Simulation summary

## amorphous SiO2 with 4.1 OH per nm², W(CO)6 adsorbed, 1.45 nm² cell
transition-state theory on ωB97M-V//r2SCAN+rVV10 results
remark: not checked against measurements; one patch of a glass that a learned potential made; the slab has a lower form
activation energy of non-dissociative desorption at 250 °C (Arrhenius): 0.68 eV
decadic logarithm of the molecular desorption rate constant in s⁻¹ at 150 °C: 9.5
decadic logarithm of the molecular desorption rate constant in s⁻¹ at 250 °C: 11.1
decadic logarithm of the molecular desorption rate constant in s⁻¹ at 350 °C: 12.1
decadic logarithm of the molecular desorption rate constant in s⁻¹ at 450 °C: 12.9